ordered Hf$_{0.5}$Ti$_{0.5}$Ni (010) surface (space group P2$_{1}$/m), t$_{film}$ = 7.9 Å | r²SCAN+rVV10 | density of states within about 0.2 eV of the Fermi energy: 0.828 states/eV per atom
ordered CdSiP$_{0.5}$As$_{1.5}$ (space group C2) | PET-MAD-S 1.6+D3(BJ) (machine-learned potential) | E$_{form}$: -0.21 eV atom⁻¹